Computed values

Calculations on the gas-phase ion-pair formation e⁻ + In(OiPr) → In⁺ + OiPr⁻ + e⁻ with ωB97M-V//ωB97X-D3(BJ) (remark: not checked against measurements) yield a 0 K thermochemical limit for the reaction of 7.48 eV.
With ωB97M-V//ωB97X-D3(BJ), we obtain for gaseous ZrH(NHMe)2 (name: hydridobis(methylamido)zirconium) (remark: not checked against measurements) an EA_ad of 0.20 eV.
Calculations on V_O near the interface of m-HfO2 (001) over amorphous SiO2 (5.9 Å into the monoclinic HfO2 layer from interface 2, 3-fold coordinated by Hf) with HSE06 (remark: one site in one model; this method missed its lab check) yield a VBM-referenced vertical level of monoclinic HfO2, charge 0 to -1 of 6.11 eV, a relaxation energy after the vertical transition from charge 0 to -1 of 0.71 eV, a VBM-referenced vertical level of monoclinic HfO2, charge -1 to 0 of 4.43 eV, a relaxation energy after the vertical transition from charge -1 to 0 of 0.98 eV and a mass-weighted distortion ΔQ (0/-1) of 3.1 amu^½ Å.
With HSE06 (partly with r2SCAN force constants) + T-matrix and Boltzmann transport, we obtain for Cl incorporated on the P sublattice in zinc-blende boron phosphide (space group No. 216) (defects of charge +2 at 1 × 10²⁰ cm⁻³, no scattering by free electrons or holes) (remark: the same calculation in r2SCAN missed its lab check on dopants that give free carriers; from a small supercell, whose images affect the defect strongly) a mean phonon-defect scattering rate τ⁻¹ at a frequency of 1.5 THz of 0.33 ns⁻¹, a mean phonon-defect scattering rate τ⁻¹ at a frequency of 2 THz of 1.2 ns⁻¹, a mean phonon-defect scattering rate τ⁻¹ at a frequency of 3 THz of 11 ns⁻¹, a mean phonon-defect scattering rate τ⁻¹ at a frequency of 4 THz of 320 ns⁻¹, a mean phonon-defect scattering rate τ⁻¹ at a frequency of 6 THz of 52 ns⁻¹ and a mean phonon-defect scattering rate τ⁻¹ at a frequency of 8 THz of 89 ns⁻¹.
Calculations on a single Al adatom at a B-type step on Al(111) with Si in every other edge site with PBEsol (remark: the added element's arrangement is assumed) yield a step-foot site energy referenced to the terrace of -0.687 eV.
Calculations on Cl–Si bond cleavage in adsorbed SiCl, leaving Cl* and Si*, on tetragonal WSi2(112) with Si termination with harmonic transition-state theory on optB88-vdW//rev-vdW-DF2 (remark: the same calculation in rev-vdW-DF2 missed its lab check on barriers) yield a lg(k_fwd/s⁻¹) at 200 °C of 9.0, a lg(k_fwd/s⁻¹) at 300 °C of 9.6, a lg(k_fwd/s⁻¹) at 400 °C of 10.0 and a log10 of the reverse reaction rate per site in s⁻¹ at unit coverages and 300 °C of 4.7.
With r2SCAN+rVV10, we obtain for the reaction B-O + HF → B-F + H-O of one molecule with one B-O bond in borophosphosilicate glass (BPSG) with 3 B and 2 P atoms per 14 Si atoms (Si28B6P4O75 cell) (for one 1.35 Å bond taken as typical, with O (linking 1 B and 1 Si at 142°) displaced from the attacked B (3-fold coordinated by O)) (remark: the glass is a bond-switching model) a zero-point vibrational energy correction for the pre-reactive complex with respect to the separated molecule and glass of 0.07 eV and a zero-point energy correction to the reaction energy (relative to the free gas and the empty glass) of 0.09 eV.
Calculations on one W atom on free-standing monolayer 1H-MoS2 with two neighbouring S vacancies in the upper face with r2SCAN+rVV10 (remark: not checked against measurements; from below, a trap on the path costs more to leave; assumes that the spin changes freely; leaving the opening costs more) yield an out-of-plane diffusion barrier across the sheet from the top side, from the landing site of 2.90 eV and a through-layer migration barrier for an atom landing on the lower face, relative to its landing site of 0.05 eV.
Calculations on C incorporated on the As sublattice in As2Se3 (arsenic selenide) (space group No. 12) (Wyckoff position 4i, 3-fold coordinated by Se at 2.47 Å on average, Δμi = 0 for all elements (elemental references)) with r2SCAN+rVV10 with HSE06 band edges (remark: not checked against measurements) yield a defect formation enthalpy with the Fermi energy at midgap of 3.12 eV and a q minimizing the formation energy E_f(q) at EF = Eg/2 above the VBM of 1 e.
Calculations on gaseous Ir(Me-amd)(CO)⁻ (rearranged, anion of: carbonyl(N,N'-dimethylacetamidinato)iridium) with ωB97M-V//ωB97X-D3(BJ) yield a ground state multiplicity M of 2.
With HSE06-D3(BJ)//r2SCAN+rVV10, we obtain for the reaction N-H* + WF6 → N-WF5* + HF (first ligand exchange) on β-Si3N4(0001) with 6.0 NH2 and 6.0 NH per nm² (1.50 nm² cell) (remark: r2SCAN+rVV10 missed its lab check on barriers; other bonds change too) an energy barrier measured from the adsorbed state of 1.04 eV, an apparent activation energy (TS relative to the separated reactants) of -0.05 eV, an Eb,rev referenced to the adsorbed products of 0.83 eV and an overall energy barrier including desorption (largest rise from any state to a later one) of 1.04 eV.
Calculations on Ta at the Σ13 (510)[001] symmetric tilt grain boundary in bcc Mo (one solute atom per 0.76 nm²) with r2SCAN (remark: this method missed its lab check) yield a solute segregation energy to the lowest-energy site from a substitutional site in bulk Mo (negative if bound) of -0.35 eV.